Crystal	Symmetry	Case	Method	Result
CdGe<sub>4</sub>Te<sub>5</sub>	I4/mmm	keeping the CdSn<sub>4</sub>Te<sub>5</sub> lattice	r2SCAN	mean distance to the closest neighbouring atom 2.899 angstrom; average distance from the Ge site to its 6 nearest neighbors 3.155 angstrom
Zr<sub>3</sub>BN	R32	keeping the Zr<sub>3</sub>CN lattice	r2SCAN	mean distance to the closest neighbouring atom 2.276 angstrom; average distance from the B site to its 6 nearest neighbors 2.380 angstrom
VMoSSe3	P3m1	using the NbMoSSe3 cell parameters	r2SCAN+D3(BJ)	mean distance to the closest neighbouring atom 2.483 angstrom; average distance from the V site to its 6 nearest neighbors 2.493 angstrom
SnSi<sub>2</sub>	I4<sub>1</sub>/amd	+1.6% (110) biaxial strain, out-of-plane dimension fixed	r2SCAN	mean distance to the closest neighbouring atom 2.493 angstrom; shortest center-to-vertex distance in the Si coordination polyhedron 2.437 angstrom; maximum first-shell Si–neighbour separation r<sub>max</sub> 2.603 angstrom
Sn<sub>3</sub>NiBa	I4mm	+2% (001) biaxial strain, out-of-plane dimension fixed	r2SCAN	mean distance to the closest neighbouring atom 2.804 angstrom; shortest center-to-vertex distance in the Ni coordination polyhedron 2.575 angstrom; maximum first-shell Ni–neighbour separation r<sub>max</sub> 2.647 angstrom
IrCo<sub>3</sub>Nb<sub>4</sub>	I4/mmm	-4.5% strain along [110], no Poisson relaxation	r2SCAN	mean distance to the closest neighbouring atom 2.643 angstrom; shortest center-to-vertex distance in the Co coordination polyhedron 2.643 angstrom; maximum first-shell Co–neighbour separation r<sub>max</sub> 2.732 angstrom
Ti4GePN2	P-6m2	on the lattice of V4GePN2	r2SCAN	mean distance to the closest neighbouring atom 2.158 angstrom; average distance from the Ti site to its 3 nearest neighbors 2.054 angstrom
PbFeRuZr	F-43m	keeping the ZrRuFeSn lattice	r2SCAN	mean distance to the closest neighbouring atom 2.742 angstrom; average distance from the Pb site to its 8 nearest neighbors 2.742 angstrom
Na<sub>2</sub>CaSiSTe<sub>3</sub>	Cm	keeping the CaAg<sub>2</sub>SiSTe<sub>3</sub> lattice	r2SCAN	mean distance to the closest neighbouring atom 2.441 angstrom; average distance from the Na site to its 4 nearest neighbors 2.802 angstrom
PdCaBa	P2<sub>1</sub>/m	keeping the BaCaNi lattice	r2SCAN	mean distance to the closest neighbouring atom 2.952 angstrom; average distance from the Pd site to its 2 nearest neighbors 2.831 angstrom
IrAl<sub>2</sub>	Pmmm	keeping the Al<sub>2</sub>Cu lattice	PBEsol	mean distance to the closest neighbouring atom 2.609 angstrom; average distance from the Ir site to its 12 nearest neighbors 2.696 angstrom
GaAl<sub>2</sub>AsBi<sub>2</sub>	P3m1	keeping the GaAl<sub>2</sub>AsSb<sub>2</sub> lattice	r2SCAN	mean distance to the closest neighbouring atom 2.564 angstrom; average distance from the Bi site to its 4 nearest neighbors 2.651 angstrom
Cd<sub>3</sub>SrO<sub>4</sub>	Pm-3m	keeping the SrCa<sub>3</sub>O<sub>4</sub> lattice	HSE06	mean distance to the closest neighbouring atom 2.451 angstrom; average distance from the Cd site to its 6 nearest neighbors 2.451 angstrom
zinc-blende cadmium(II) sulfide	-	+2% strain along [001], no Poisson relaxation	r2SCAN	mean distance to the closest neighbouring atom 2.562 angstrom; shortest center-to-vertex distance in the Cd coordination polyhedron 2.562 angstrom; maximum first-shell Cd–neighbour separation r<sub>max</sub> 2.562 angstrom
LiAuAs2	C2/m	on the lattice of LiAuP2	r2SCAN	mean distance to the closest neighbouring atom 2.426 angstrom; average distance from the As site to its 6 nearest neighbors 2.529 angstrom
GaWTaTi	F-43m	keeping the TiTaWAl lattice	r2SCAN	mean distance to the closest neighbouring atom 2.770 angstrom; average distance from the Ga site to its 8 nearest neighbors 2.770 angstrom
Ba3Ga2O6	I4/mmm	on the lattice of Sr3Ga2O6	HSE06	mean distance to the closest neighbouring atom 2.063 angstrom; avg. 1NN shell distance (Ba site) 2.672 angstrom
CdAu<sub>2</sub>I<sub>4</sub>	I-42m	keeping the Ag<sub>2</sub>CdI<sub>4</sub> lattice	HSE06	mean distance to the closest neighbouring atom 2.828 angstrom; average distance from the Au site to its 4 nearest neighbors 2.827 angstrom
VZrC	P2<sub>1</sub>/m	keeping the NbVC lattice	r2SCAN	mean distance to the closest neighbouring atom 2.074 angstrom; average distance from the Zr site to its 3 nearest neighbors 2.226 angstrom
PbCa<sub>2</sub>Cl<sub>6</sub>	C2/m	keeping the Ca<sub>2</sub>PbBr<sub>6</sub> lattice	r2SCAN+rVV10	mean distance to the closest neighbouring atom 2.798 angstrom; average distance from the Cl site to its 3 nearest neighbors 2.837 angstrom
WO<sub>3</sub> (tungstic oxide)	P-42<sub>1</sub>m	-2.25% (100) biaxial strain, out-of-plane dimension fixed	HSE06	mean distance to the closest neighbouring atom 1.803 angstrom; shortest center-to-vertex distance in the O coordination polyhedron 1.753 angstrom; maximum first-shell O–neighbour separation r<sub>max</sub> 2.090 angstrom
AuGeAs<sub>2</sub>	C2/m	+3% (100) biaxial strain, out-of-plane dimension fixed	r2SCAN	mean distance to the closest neighbouring atom 2.580 angstrom; shortest center-to-vertex distance in the Au coordination polyhedron 2.543 angstrom; maximum first-shell Au–neighbour separation r<sub>max</sub> 2.849 angstrom
LaReSi2	Cmcm	on the lattice of LaMnSi2	r2SCAN	mean distance to the closest neighbouring atom 2.571 angstrom; average distance from the Re site to its 4 nearest neighbors 2.420 angstrom
InCu<sub>4</sub>Lu	F-43m	+3.6% (001) biaxial strain, out-of-plane dimension fixed	r2SCAN	mean distance to the closest neighbouring atom 2.688 angstrom; shortest center-to-vertex distance in the Lu coordination polyhedron 2.983 angstrom; maximum first-shell Lu–neighbour separation r<sub>max</sub> 3.151 angstrom